Calculated properties

1. substrate-free ZrO₂ film 5 cation layers thick, cut parallel to the (100) plane of the tetragonal P42/nmc crystal, indexed on a 3.6 × 3.6 × 5.2 Å cell, bare: r2SCAN+rVV10 (remark: not checked against measurements) ⟨M–O⟩ bond length of 3-coordinated surface O atoms 2.17 Å, mean Bader charge q_B of μ_3-O at the surface -1.32 e